- SnMgAg2Te4 (I-42m, #121), neutral V_Te defect: r2SCAN+rVV10 total magnetic moment difference (cell with one vacancy minus perfect cell) 0.00 μ_B
- Gd2Ge2O7 (P41212, #92), neutral V_O defect: HSE06 total magnetic moment difference (cell with one vacancy minus perfect cell) 0.00 μ_B
- Pb2CaS3 (Immm, #71), neutral V_S defect: r2SCAN+rVV10 total magnetic moment difference (cell with one vacancy minus perfect cell) 0.00 μ_B
- Zn10Mg10Ge2Si18AsN39 (P1, #1), neutral V_Zn defect: r²SCAN total magnetic moment difference (cell with one vacancy minus perfect cell) 0.00 μ_B